{"formula": "Co2Ge2Y", "sg": "I4/mmm, no. 139", "case": "ε_biax = +3% in the (001) plane", "xc": "DFT-r2SCAN", "strain normal to the (001) plane [%]": -2.667}
{"formula": "GaGeV4", "sg": "P4/mmm, no. 123", "case": "ε_biax = -2% in the (001) plane", "xc": "DFT-r2SCAN", "strain normal to the (001) plane [%]": 1.563}
{"formula": "Ge2MgPtSr", "sg": "I-4m2, no. 119", "case": "ε_biax = +2.25% in the (001) plane", "xc": "DFT-r2SCAN", "strain normal to the (001) plane [%]": -1.690}
{"formula": "BaSe2Te", "sg": "P4mm, no. 99", "case": "ε_biax = +2% in the (001) plane", "xc": "DFT-r2SCAN", "strain normal to the (001) plane [%]": -0.685}
{"formula": "GaB2N2P", "sg": "I-4m2", "case": "-1.2% biaxial strain in the (001) plane", "xc": "DFT-PBEsol", "strain normal to the (001) plane [%]": 0.780}
{"formula": "AgInMn2Te4", "sg": "I-42m, no. 121", "case": "ε_biax = +1.5% in the (001) plane", "xc": "DFT-HSE06", "strain normal to the (001) plane [%]": -2.070}
{"formula": "F8OW2", "sg": "C2/m, no. 12", "case": "ε_biax = +2.4% in the (001) plane", "xc": "r2SCAN+rVV10", "strain normal to the (001) plane [%]": -0.485}
{"formula": "AsGeRu2Sr", "sg": "I4mm, no. 107", "case": "ε_biax = +1% in the (001) plane", "xc": "DFT-r2SCAN", "strain normal to the (001) plane [%]": -0.991}
{"formula": "LaPtIn3", "sg": "I4mm", "case": "-2% biaxial strain in the (001) plane", "xc": "DFT-r2SCAN", "strain normal to the (001) plane [%]": 3.478}
{"formula": "Ge6SiSn", "sg": "I-4, no. 82", "case": "ε_biax = +3% in the (001) plane", "xc": "DFT-r2SCAN", "strain normal to the (001) plane [%]": -2.217}
{"formula": "Ge2NiRuSr", "sg": "I-4m2, no. 119", "case": "ε_biax = -1.5% in the (001) plane", "xc": "DFT-r2SCAN", "strain normal to the (001) plane [%]": 2.170}
{"formula": "Ag2ZnSnTe4", "sg": "I-4", "case": "+1.5% biaxial strain in the (001) plane", "xc": "DFT-r2SCAN", "strain normal to the (001) plane [%]": -2.047}
{"formula": "Ga2TaTi4V", "sg": "I4/mmm, no. 139", "case": "ε_biax = -2% in the (001) plane", "xc": "DFT-r2SCAN", "strain normal to the (001) plane [%]": 4.290}
{"formula": "AsNbZr", "sg": "I4/mmm, no. 139", "case": "ε_biax = +1.6% in the (001) plane", "xc": "DFT-r2SCAN", "strain normal to the (001) plane [%]": -0.943}
{"formula": "MgZr3", "sg": "I4/mmm", "case": "+0.75% biaxial strain in the (001) plane", "xc": "DFT-r2SCAN", "strain normal to the (001) plane [%]": -0.644}
{"formula": "Ruddlesden-Popper Ba2O4Zr", "case": "ε_biax = -3% in the (001) plane", "xc": "DFT-r2SCAN", "strain normal to the (001) plane [%]": 2.256}